DFT results

Cs2NaScCl6 doped with trivalent chromium at an applied pressure of 8 GPa by VASP and PySCF (embedded CASSCF) → ⁴A_2g → ⁴T_2g absorption peak 1.714 eV, energy difference between the ⁴T_2 absorption and emission maxima 0.256 eV, photon energy of the emitted light 1.459 eV